DFT results

Q: What does DFT-r2SCAN give for SrAuAl$_{4}$ (Cmcm)?
A: The width of hyperbolic range is 0.00 eV and the mean interband ε2 from 800 to 2500 nm is 40.

Q: What does DFT-r2SCAN give for Pd$_{2}$AuBi$_{2}$ (C2/m)?
A: The interband ε2 (3 eV) is 15 and the interband ε2 (5 eV) is 6.4.

Q: What does DFT-r2SCAN give for MnRhAl$_{2}$ (P4/mmm)?
A: The mean Bader charge (Mn) is -0.42 e, the mean Bader charge (Rh) is -2.60 e and the mean Bader charge (Al) is 1.51 e.

Task: estimate the DFT-r2SCAN result for Ba8ZnSn2 (C2/m).
Answer: states at the Fermi level 0.37 per eV per atom